With r2SCAN, we obtain for NO$_2$SrV (space group Ima2) (on the lattice of SrNbNO2) a lowest optical-branch frequency at the BZ center (negative for an imaginary mode) of -260.2 cm⁻¹. In the lab, unstrained SrCO3 (Pnma) shows a refractive index of 1.61 (at 589 nm). Calculations on SrCO3 (space group R3m) (+1% uniaxial strain along [1-100]) with r2SCAN yield a lowest optical-branch frequency at the BZ center (negative for an imaginary mode) of 137.8 cm⁻¹, an ε$_∞$ (isotropic average) of 2.716 and an isotropically averaged refractive index n(λ → ∞) of 1.648. Calculations on F$_6$He$_2$MgTi (space group Fm$\bar{3}$m) with PBEsol yield a bulk modulus K of 83 GPa. Calculations on FMgO$_2$Sb (space group P2$_1$/m) (-2% uniaxial strain along [001]) with rVV10 yield a lowest optical-branch frequency at the BZ center (negative for an imaginary mode) of 82.57 cm⁻¹. With LDA, we obtain for GeIn$_2$S (space group I$\bar{4}$2d) an elastic stiffness constant C$_{44}$ of 30.76 GPa, a highest zone-center phonon frequency of the computed cell of 251.9 cm⁻¹, a ν (Hill average) of 0.319, a polycrystalline longitudinal sound velocity of 4.023 km s⁻¹, a polycrystalline shear wave velocity of 2.076 km s⁻¹ and a Debye temperature Θ$_D$ from the average sound velocity of 231.6 K. With PBE0, we obtain for HfAuIn (space group F-43m) (+1% biaxial strain in the (001) plane) a theoretical energy gap of 1.2 eV. Calculations on PdSnTe2 (space group R-3m) with PBEsol yield a bulk modulus K of 74 GPa. Calculations on K4SSe (space group P4/mmm) with evGW@r²SCAN yield a theoretical minimum direct band gap of 4.700 eV. Calculations on LaNi$_2$Si$_2$ (space group I4/mmm) with PBEsol+DMFT yield a largest long-lived d-shell local moment in the paramagnetic state of 0.086 Bohr magnetons, a largest instantaneous d-electron local moment of 0.996 Bohr magnetons and a mass enhancement factor of 1.207. With PBEsol+SOC, we obtain for LaAlBr6 (space group Fm-3m) a lowest optical-branch frequency at the BZ center (negative for an imaginary mode) of -31.10 cm⁻¹. Calculations on SrTaN2 (space group R-3m) with r2SCAN yield an electronic density of states near the Fermi level (within about 0.2 eV) of 0.342 states/eV per atom and a Fermi velocity averaged over the Fermi surface of 5.713 10⁵ m/s. Calculations on Ge$_3$Sn$_5$ (space group P1) with MACE-MPA-0 (machine-learned potential) yield a lowest optical-branch frequency at the BZ center (negative for an imaginary mode) of 40.30 cm⁻¹.